Simulation summary

| Formula | Space group | Case | Theory | Remark | Result |
|---|---|---|---|---|---|
| Pt3Ni | Pmmm, #47 | in the NiCu3 lattice | GGA-PBEsol | - | mean density of states in a window of roughly ±0.2 eV centred on EF 1.319 states/eV per atom |
| GaGe | Cmc2_1, #36 | - | r2SCAN meta-GGA | - | mean density of states in a window of roughly ±0.2 eV centred on EF 0.150 states/eV per atom; unscreened plasma energy averaged over polarisation directions 5.372 eV; mean ρ0 × λ over crystal directions 23.88 10⁻¹⁶ Ω m²; average band velocity magnitude at EF 10.56 10⁵ m/s |
| Cu8PtNi | P4/m, #83 | (001) plane strained biaxially by -0.8% | GGA-PBEsol | doubtful | mean density of states in a window of roughly ±0.2 eV centred on EF 0.449 states/eV per atom |
| SnMoScN | P-6m2, #187 | - | BEEF-vdW | - | mean density of states in a window of roughly ±0.2 eV centred on EF 0.439 states/eV per atom |
| ZnPd2Sc2 | Immm, #71 | - | HSE06 hybrid DFT | - | mean density of states in a window of roughly ±0.2 eV centred on EF 0.513 states/eV per atom |
| Ir2Ti2La | I4/mmm, #139 | - | HSE06 hybrid DFT | - | mean density of states in a window of roughly ±0.2 eV centred on EF 0.831 states/eV per atom |
| Zn2RuZr2 | I4/mmm, #139 | - | GGA-PBEsol | - | mean density of states in a window of roughly ±0.2 eV centred on EF 0.750 states/eV per atom; modulus of rigidity (Hill average) 34.69 GPa; aggregate Young's modulus Y (VRH) 95.39 GPa; elastic constant C11 212.6 GPa; elastic constant C12 91.56 GPa; elastic constant C13 88.91 GPa |
| CuZr2 | C2/m | at 2.5 GPa | GGA-PBEsol | - | mean density of states in a window of roughly ±0.2 eV centred on EF 0.976 states/eV per atom |
| Au2ZrAl | P4/mmm | on the lattice of Au2AgAl | WC | doubtful | mean density of states in a window of roughly ±0.2 eV centred on EF 0.640 states/eV per atom; average band velocity magnitude at EF 5.430 10⁵ m/s |
| GaTi2N | R3m, #160 | in the Ti2AlN lattice | GGA-PBEsol | - | mean density of states in a window of roughly ±0.2 eV centred on EF 0.463 states/eV per atom; average band velocity magnitude at EF 3.302 10⁵ m/s; unscreened plasma energy averaged over polarisation directions 3.494 eV; bare in-plane plasma frequency ωp,ab 3.842 eV; c-axis unscreened plasma energy 2.667 eV; mean ρ0 × λ over crystal directions 16.05 10⁻¹⁶ Ω m² |
| Sn2SSeTe2 | P3m1 | - | r2SCAN+rVV10 | doubtful: it relaxed to a cell whose proportions differ from the given one's by over 8% | mean density of states in a window of roughly ±0.2 eV centred on EF 0.187 states/eV per atom |
| AlInPSb | P2_1/m, #11 | - | GGA-PBEsol | - | mean density of states in a window of roughly ±0.2 eV centred on EF 0.296 states/eV per atom |
| NiCo3Rh2Ti2 | Fmmm, #69 | +2.4% strain applied along the [001] axis | WC | - | mean density of states in a window of roughly ±0.2 eV centred on EF 1.172 states/eV per atom |
| V2CGe MAX phase | - | applied [1-100]–[11-20] shear of +3.38% | WC | - | mean density of states in a window of roughly ±0.2 eV centred on EF 0.636 states/eV per atom |
| CuIrMg4 | I422, #97 | under 2.5 GPa | GGA-PBEsol | - | mean density of states in a window of roughly ±0.2 eV centred on EF 0.223 states/eV per atom |
| LiS8 | P-1, #2 | under 6 GPa | SCAN+rVV10 | - | mean density of states in a window of roughly ±0.2 eV centred on EF 0.218 states/eV per atom |
| Pd3Zr | Pm-3m, #221 | - | HSE06 hybrid DFT | - | mean density of states in a window of roughly ±0.2 eV centred on EF 0.291 states/eV per atom; average band velocity magnitude at EF 3.125 10⁵ m/s |
| MoCoAl5 | P4/mmm | - | r2SCAN+SOC | - | mean density of states in a window of roughly ±0.2 eV centred on EF 0.437 states/eV per atom; maximum spin magnetic moment on a single atom 0.906 μB; maximum on-site orbital magnetic moment (absolute value) 0.026 μB |
| Pt3Hf5 | P-4m2, #115 | +3% strain applied along the [001] axis | GGA-PBEsol | - | mean density of states in a window of roughly ±0.2 eV centred on EF 0.722 states/eV per atom; elastic strain energy 14.65 meV atom⁻¹; uniaxial stress (tension positive) 8.157 GPa |
| AuSc2Ag | Fm-3m, #225 | - | r2SCAN+SOC | - | mean density of states in a window of roughly ±0.2 eV centred on EF 0.670 states/eV per atom; average band velocity magnitude at EF 4.190 10⁵ m/s |
| Y4AsP2Se | P2/m | +1.5% biaxial strain in the (001) plane | BEEF-vdW | - | mean density of states in a window of roughly ±0.2 eV centred on EF 0.232 states/eV per atom; elastic strain energy 4.842 meV atom⁻¹; average in-plane stress (σxx + σyy)/2 (tensile > 0) 2.179 GPa |
| Ni3CuSi2 | P6/mmm | - | GGA-PBEsol | - | mean density of states in a window of roughly ±0.2 eV centred on EF 0.488 states/eV per atom; modulus of rigidity (Hill average) 85.56 GPa; aggregate Young's modulus Y (VRH) 220.8 GPa; elastic constant C11 281.3 GPa; elastic constant C12 124.8 GPa; elastic constant C13 103.3 GPa |
| ζ′-SnAu5 | - | - | r2SCAN+rVV10 | - | mean density of states in a window of roughly ±0.2 eV centred on EF 0.260 states/eV per atom |
| NiPtSn2 | P-3m1 | - | WC | - | mean density of states in a window of roughly ±0.2 eV centred on EF 0.440 states/eV per atom; average band velocity magnitude at EF 8.126 10⁵ m/s |
| Pd5NiGeSi2 | Amm2, #38 | - | GGA-PBEsol | - | mean density of states in a window of roughly ±0.2 eV centred on EF 0.214 states/eV per atom; modulus of rigidity (Hill average) 49.89 GPa; aggregate Young's modulus Y (VRH) 137.7 GPa; VRH Poisson's ratio 0.380; polycrystalline longitudinal elastic wave velocity vl 5.154 km s⁻¹; vt (polycrystal) 2.270 km s⁻¹ |
| Al2CsKSi2 | P4mm, #99 | - | rSCAN | - | mean density of states in a window of roughly ±0.2 eV centred on EF 0.104 states/eV per atom |
| La6As3P | Cm, #8 | - | HSE06 hybrid DFT | - | mean density of states in a window of roughly ±0.2 eV centred on EF 0.468 states/eV per atom |
| Ga2Ag3Ca | Cmmm, #65 | - | r2SCAN meta-GGA | - | mean density of states in a window of roughly ±0.2 eV centred on EF 0.325 states/eV per atom; unscreened plasma energy averaged over polarisation directions 6.021 eV; mean ρ0 × λ over crystal directions 12.97 10⁻¹⁶ Ω m² |
| AlRh4Mg2Si | P4/mmm, #123 | - | GGA-PBEsol | - | mean density of states in a window of roughly ±0.2 eV centred on EF 0.179 states/eV per atom; modulus of rigidity (Hill average) 99.69 GPa; aggregate Young's modulus Y (VRH) 253.7 GPa; elastic constant C11 319.3 GPa; elastic constant C12 125.2 GPa; elastic constant C13 115.1 GPa |
| Fe2LiSi | Fm-3m, #225 | - | GGA-PBEsol | - | mean density of states in a window of roughly ±0.2 eV centred on EF 1.242 states/eV per atom; average band velocity magnitude at EF 2.581 10⁵ m/s; spin polarization around the Fermi energy -78.35 %; modulus of rigidity (Hill average) 66.72 GPa; aggregate Young's modulus Y (VRH) 177.5 GPa; elastic constant C11 205.9 GPa |
| Ta3NbMo2 | P4/mmm | - | MS-B86bl | - | mean density of states in a window of roughly ±0.2 eV centred on EF 0.933 states/eV per atom |
| Hf3C | Immm | - | HSE06 hybrid DFT | - | mean density of states in a window of roughly ±0.2 eV centred on EF 0.549 states/eV per atom; average band velocity magnitude at EF 4.462 10⁵ m/s |